Simulation summary

## substitutional Cl at the O site in amorphous InGaZnO4, E_F at CBM, vs. ½Cl2 and ½O2, original O-site coordination: 1 Zn (1.96 Å) + 2 In (2.03, 2.08 Å)
HSE06 results
remark: a learned potential made the glass; not checked against measurements; one site in one model
energy of formation for charge state +1: 1.40 eV

## Si (silicon) (Fd-3m, cubic), Ge_Si at the ISF on the (111) plane, q = 0
r2SCAN (VASP) results
relaxation volume far from the fault: 2.1 Å^3

## dehydrated a-SiO2 (1.4 free OH nm⁻², strained and exposed Si), Ge2H6 adsorbed, 1.45 nm² slab cell, gas phase at 10 Pa
transition-state theory on r2SCAN+rVV10 results
remark: not checked against measurements; one patch of a glass that a learned potential made; the slab has a lower form
log10 θ_eq of the intact molecule at 250 °C, neglecting reactions: -7.8

## cyclo[C(C(CH3)2)CHCHC(CH3)CHCH](ads) + O(ads) → cyclo[C(C(CH2)(CH3))CHCHC(CH3)CHCH](ads) + OH(ads) on Ru(10-11)
optB88-vdW//rev-vdW-DF2 results
remark: not checked against measurements
reaction energy with each species adsorbed separately: 0.03 eV